Simulation summary

Calculations on NaP₃ [R-3m, rhombohedral] with DFT-LDA yield a calculated smallest direct gap of 0.438 eV.
With GW (G0W0@PBE), we obtain for hexagonal Li₃P [P6₃/mmc, hexagonal] (+1.5% equibiaxial strain in (11-20), other strain components zero) a calculated smallest direct gap of 2.901 eV.
When KBr (Fm-3m) is measured, the band gap is 7.5 eV. Calculations on rock salt KBr [Fm-3m, cubic] with GGA-PBE yield a calculated smallest direct gap of 4.303 eV.
With GGA-PBEsol, we obtain for β-SrCN₂ a calculated smallest direct gap of 4.174 eV.